Formula & Space group & System & Method & Result \\
\hline
trimolybdenum silicide & Pm-3n, No. 223 & H_i, most stable site, H next to 4 Mo & DFT-r2SCAN & minimum H-Mo distance 1.80 Å; H offset from the nearest ideal Mo position 1.73 Å \\
molybdenum hemicarbide & Pbcn, No. 60 & H_i, most stable site, H next to 6 Mo and 2 C & DFT-r2SCAN & minimum H-Mo distance 2.09 Å; minimum H-C distance 2.42 Å; H offset from the nearest ideal Mo position 2.07 Å \\
H in bcc Mo (at the Σ3 (110) twist GB) & - & interstitial, 2.37 solute atoms per nm² & DFT-r2SCAN & minimum H-Mo distance 1.96 Å; Bader charge q_B of the H impurity -0.49 e; GB expansion along the plane normal, referenced to the clean GB 0.04 Å \\